Simulation summary

## bare surface of noncrystalline Al2O3, etch step *AlBr + HBr(g) → *AlBr-Br + H (on 1 Br) (HBr splitting its H-Br bond; once the site has reacted with 1 HBr), r(Al–O) 1.71, 1.79 and 1.82 Å, r(Al–Br) 2.27 Å in the initial state, 1.11 nm² cell
rev-vdW-DF2//r2SCAN+rVV10 results
remark: not checked against measurements; one patch of a glass that a learned potential made; other bonds change too
energy of the same dissociation from the separated reactants to its lowest product found, which may be bonded otherwise than in the equation: -0.35 eV